Calculated properties

zinc-blende gallium(III) arsenide, Gd<sub>Ga</sub>, neutral; r²SCAN; displacement of Gd from the lattice site 0.00 Å